First-principles data

r2SCAN run on cubic gallium antimonide (GaSb) (space group F-43m), Zn interstitial at the Ga-core 90° Shockley partial dislocation, Burgers vector 1/6⟨112⟩, line along ⟨110⟩, glide plane (111), core structure: glide set, with the double-period reconstruction, one defect per 17.3 Å of line finished: distance from Zn to its nearest atom (in the bulk, charge 0) = 2.57 Å, Löwdin charge of Zn (in the bulk, charge 0) = 1.18 e, relaxation volume (in the bulk, charge 0) = 15.6 Å³
TASK run on In substituting for P near the interface between Al2O3 and In-terminated InP(001), 7.8 Å into the InP from interface 2, the lower cation-terminated (001) face of InP against Al2O3, at a site bonded to 4 In (remark: one site in one model; shallow levels aren't counted) finished: stable charge with the Fermi level at the VBM of InP = 2 e, stable charge with the Fermi level at the CBM of InP = -2 e
LAK on r2SCAN geometries run on a-InGaO (In:Ga = 2:1), O atom (bonded to 3 In and 1 Ga; to 2 In and 1 Ga without the defect; 3.39 Å from the defect) at interstitial H (charge -1; as a hydroxyl; nearest metals Ga at 2.4 Å, In at 2.5 Å, In at 2.7 Å, In at 2.9 Å and In at 3.0 Å) (remark: such values missed their lab check; a learned potential made the glass; the structure isn't a minimum in HSE06; it may ionize in a larger cell; metals trap two of the electrons, and in HSE06 such forms are almost never as stable as charge +1) finished: quadrupole coupling C_Q of ¹⁷O = -4.10 MHz
r2SCAN run on orthorhombic zirconium silicide (ZrSi2) (space group Cmcm), Rh impurity, chemical potentials bounded by the elemental phases or spontaneous vacancy formation, competing compounds not considered (remark: not checked against measurements) finished: equilibrium activation energy of diffusion as an interstitial, from its most stable site (Zr-rich) = 3.19 eV, equilibrium activation energy of diffusion as an interstitial, from its most stable site (Si-rich) = 3.19 eV
rev-vdW-DF2 run on Ir(111) (clean), band of the Ir-H stretch of IrH bonded to 9 Ir (one mode per cell) at the reacting site before the step Me* + H* → CH4 (earlier: CH4 dissociates at a bond to H), simulation cell of 1.0 nm² (remark: such values missed their lab check in r2SCAN+rVV10) finished: harmonic wavenumber = 2137 cm-1
HSE06 on r2SCAN geometries run on CdTe (F-43m) with As replacing 3.12% of the Te atoms (4.5×10²⁰ cm⁻³), periodic dopant array, charge state q = 0, cell fixed to the undoped r2SCAN+rVV10 lattice, no SOC (remark: this method missed its lab check) finished: rise of the absorption edge = 0.176 eV, optical effective mass of the holes = 0.598 m_e, unscreened plasma energy = 1.02 eV
r2SCAN with half a core hole run on a-Ga2O3, O atom (neighbours Ga at 1.82 Å (which has 4 O), Ga at 1.89 Å (4 O), Ga at 1.93 Å (4 O)), quenched, defect-free, sample ID 5, 1 eV broadening applied, energy calibrant: measured ZnO peak (remark: such values missed their lab check; a learned potential made the glass) finished: onset of the O K-edge absorption (where the cross-section reaches 0.25 Mb) = 533.20 eV, centroid of the O K-edge absorption (over 528 to 548 eV) = 539.35 eV, peak energy of the O K-edge absorption (1st of 3 peaks) = 534.7 eV, peak energy of the O K-edge absorption (2nd of 3 peaks) = 536.3 eV, peak energy of the O K-edge absorption (3rd of 3 peaks) = 538.3 eV
DD-r2SCAN run on baddeleyite (ZrO2), Sc_Zr–N_O pair, most stable configuration of each charge state (remark: the supercell may bias an open shell's anisotropy; not checked against measurements) finished: lowest principal value of the elastic dipole (positive if it expands the crystal) (charge +1, Fermi level at the valence band top) = -0.9 eV, middle principal value of the elastic dipole (positive if it expands the crystal) (charge +1, Fermi level at the valence band top) = 0.2 eV, highest principal value of the elastic dipole (positive if it expands the crystal) (charge +1, Fermi level at the valence band top) = 6.6 eV